First-principles data

1. CuAuO₂ (space group #14): r2SCAN+U ΔE_f -0.4 eV/atom
2. Ba₃Pt₄Al₂ (space group #189): vdW-DF3-opt2 ΔE_f -0.8 eV/atom
3. LaMgVO5 (space group P21/c): r2SCAN+U ΔE_f -3.1 eV/atom
4. Ge₇As₇P₂₄ (space group #2): r2SCAN+rVV10 ΔE_f 0.0 eV/atom
5. Ca2MgSiTe (space group P4/nmm): HSE06 ΔE_f -1.0 eV/atom
6. TlCuZn₂O₄ (space group #121): r2SCAN ΔE_f -1.0 eV/atom
7. Ca₅Y₃Cu₈O₁₆ (space group #123): r2SCAN ΔE_f -2.2 eV/atom
8. Sc2Mg6N (space group R-3m): r2SCAN ΔE_f -0.5 eV/atom
9. NaPt₃O₆ (space group #65): r2SCAN ΔE_f -0.9 eV/atom
10. Li₂Pt₃ (space group #194): r2SCAN ΔE_f -0.5 eV/atom
11. Ag₂BeSnTe₄ (space group #82): r2SCAN ΔE_f -0.2 eV/atom
12. PbMnVO₅ (space group #55): r2SCAN ΔE_f -2.1 eV/atom
13. LiScO₂ (lithium scandium oxide) (space group #141): r2SCAN ΔE_f -3.2 eV/atom
14. MnPd₉ (space group #83): r2SCAN ΔE_f -0.2 eV/atom
15. TiAu₄ (space group #87): r2SCAN ΔE_f -0.3 eV/atom
16. LiAlTiO4 (space group P4322): r2SCANh ΔE_f -3.1 eV/atom
17. Pd₃RuO₈ (space group #166): r2SCAN ΔE_f -0.5 eV/atom
18. LiNbO₃ (lithium metaniobate) (space group #33): r2SCAN ΔE_f -2.8 eV/atom; vs expt.: LiNbO3 (R3c): formation enthalpy = -1338 kJ/mol
19. W₃B₅ (space group #189): r2SCAN ΔE_f -0.3 eV/atom
20. Na2BiNbO6 (space group P21/c): HSE06 ΔE_f -1.8 eV/atom
21. ScSiTe (space group #164): r2SCAN+D4 ΔE_f -0.8 eV/atom
22. RbTlGa₂Te₃ (space group #10): r2SCAN+rVV10 ΔE_f -0.6 eV/atom
23. LuCuO₂ (space group #166): r2SCAN ΔE_f -2.6 eV/atom
24. GaSbS (space group #55): r2SCAN+rVV10 ΔE_f -0.5 eV/atom